Computed values

Crystal, Symmetry, System, Functional, Remark, Result
hexagonal Hf₄InGaC₂, P-6m2, -, r²SCAN, -, volume 17 Å³ per atom
tetragonal ZnGa₃Al₂As₆, P-4m2, -, "r²SCAN, for the best-conducting or the mean polarisation", above a zero of ε1 at 1.00 eV that is too damped to count, energy of the lowest plasmon for the best-conducting or the mean polarisation 16.02 eV
2H-MoSe₂, -, -, "PBEsol, with the gap widened to HSE06's", -, electronic permittivity with the gap widened to HSE06's 12.0; static permittivity with the gap widened to HSE06's 12.3
orthorhombic MgNbB₄, Pmma, -, r²SCAN, -, shear modulus 212 GPa; Young's modulus 484 GPa
In2BiTe, R-3m, -, r²SCAN, -, volume 30 Å³ per atom
SiTeS, P21/c, (100) surface, r²SCAN+rVV10, -, surface energy 0.1 J/m²
orthorhombic WBO₄, Amm2, -, r²SCAN, -, magnetic moment 0.0 μB per atom
triclinic Ti₅V₂O₁₃, P-1, temperature: 300, Boltzmann equation in r²SCAN+U, without scattering by spins, mean lattice thermal conductivity in r2SCAN+U at 300 K 5.26 W/(m K); lattice thermal conductivity in its worst direction at 300 K by the Boltzmann equation in r2SCAN+U 4.47 W/(m K); ratio of the best direction's lattice thermal conductivity to the worst's at 300 K by the Boltzmann equation in r2SCAN+U 1.34
hexagonal Tl₂O, P6₃mc, -, HSE06, -, calculated least direct gap 1.21 eV
orthorhombic GdTiO₃, Pnma, "bands: r2scan, kelvin: 600", "r²SCAN+DMFT on the frontier bands at 600 K, paramagnetic", -, paramagnet's gap by DMFT on the frontier bands 1.7 eV; paramagnet's lasting local moment along one axis by DMFT on the frontier bands 1 μB
tetragonal NaSbTeO₆, P4₂nm, -, r²SCAN+rVV10, -, magnetic moment 0.0 μB per atom
monoclinic LuCdF₅, P2₁/c, -, PBE0, -, "electronic permittivity 2.44; lowest optical vibration at Γ 50 cm⁻¹; highest vibration at Γ, with the longitudinal shift 508 cm⁻¹"